First-principles data

[r²SCAN] MgScCu (I4mm): density of states within about 0.2 eV of the Fermi energy = 0.617 states/eV per atom, mean Fermi velocity ⟨vF⟩ = 5.441 10⁵ m/s, direction-averaged Drude plasma frequency = 5.426 eV, basal-plane Drude plasma energy ħω_p = 5.408 eV, c-axis Drude plasma frequency = 5.461 eV, direction-averaged resistivity scaling figure of merit (ρ0λ) = 10.03 10⁻¹⁶ Ω m²
[HSE06] WZr4 (P-1): theoretical band gap = 0.00 eV
[PBEsol+DMFT] B11 AgTi: largest long-lived d-shell local moment in the paramagnetic state = 0.100 Bohr magnetons, largest instantaneous d-electron local moment = 1.673 Bohr magnetons, quasiparticle mass enhancement 1/Z = 1.130
[r²SCAN] ClFLu2O6S2 (Pm): E_f = -2.48 eV per atom